| compound | symmetry | case | theory | remark | result |
|---|---|---|---|---|---|
| Sc6WO12 | R-3, #148 | +1.8% shear deformation between [1-100] and [0001] | r2SCAN | - | energy relative to the unstrained cell 1.149 meV/atom; shear stress 1.807 GPa |
| Al5BN6 | P31m, #157 | +1% strain applied along the [0001] axis | PET-OMat-S+D3(BJ) (machine-learned potential) | - | energy relative to the unstrained cell 1.098 meV/atom; uniaxial stress, positive in tension 3.699 GPa |
| CaO2 | Cmcm, #63 | (001) plane strained biaxially by -3% | r2SCAN | - | energy relative to the unstrained cell 16.41 meV/atom; mean in-plane stress, positive in tension -6.322 GPa |
| zinc-blende AlAs | - | (110) plane strained biaxially by +0.75% | PET-OMat-S (machine-learned potential) | - | energy relative to the unstrained cell 1.215 meV/atom; mean in-plane stress, positive in tension 1.076 GPa |
| LiI | P-3m1 | -1% uniaxial strain along [1-100] | vdW-DF2 | - | energy relative to the unstrained cell 0.158 meV/atom; uniaxial stress, positive in tension -0.136 GPa |
| O1-NiO2 | - | -0.8% strain applied along the [1-100] axis | LDA | doubtful: it relaxed to a cell whose proportions differ from the given one's by over 8% | energy relative to the unstrained cell 0.652 meV/atom; uniaxial stress, positive in tension -2.793 GPa |
| diamond (C) | - | (110) plane strained biaxially by -2.4% | MS0 | - | energy relative to the unstrained cell 28.58 meV/atom; mean in-plane stress, positive in tension -34.69 GPa |
| chalcopyrite CdGeAs2 | - | +1.5% strain applied along the [110] axis | PBEsol | - | energy relative to the unstrained cell 1.303 meV/atom; uniaxial stress, positive in tension 1.105 GPa |
| TeSeO6 | R-3, #148 | +2.4% strain applied along the [0001] axis | r2SCAN | - | energy relative to the unstrained cell 4.874 meV/atom; uniaxial stress, positive in tension 6.334 GPa |
| ordered Mg0.75Zn0.25O | P3m1, #156 | +1% strain applied along the [0001] axis | PBEsol | - | energy relative to the unstrained cell 0.495 meV/atom; uniaxial stress, positive in tension 1.598 GPa |
| Mg3Ga2O6 | R3m, #160 | (0001) plane strained biaxially by -1.6% | r2SCAN | - | energy relative to the unstrained cell 5.877 meV/atom; mean in-plane stress, positive in tension -5.491 GPa |
| zinc-blende GaN | F-43m | +1.5% uniaxial strain along [111] | Stillinger-Weber (force field) | - | energy relative to the unstrained cell 2.476 meV/atom; uniaxial stress, positive in tension 4.633 GPa |
| ZnSiN2 | R3m, #160 | +2.25% shear deformation between [1-100] and [0001] | MACE-MPA-0 (machine-learned potential) | - | energy relative to the unstrained cell 1.160 meV/atom; shear stress 1.508 GPa |
| In3GaSbAs3 | Amm2, #38 | +3.6% (100) biaxial strain, out-of-plane dimension fixed | SevenNet-0 (machine-learned potential) | - | energy relative to the unstrained cell 21.50 meV/atom; mean in-plane stress, positive in tension 2.963 GPa |
| Ge13C | I-4m2, #119 | (001) plane strained biaxially by +2% | HSE06 | - | energy relative to the unstrained cell 7.786 meV/atom; mean in-plane stress, positive in tension 2.861 GPa |
| NbCo4Al | F-43m, #216 | ε = +1.5% along [001], all other strain components zero | MACE-MPA-0 (machine-learned potential) | - | energy relative to the unstrained cell 2.257 meV/atom; uniaxial stress, positive in tension 3.858 GPa |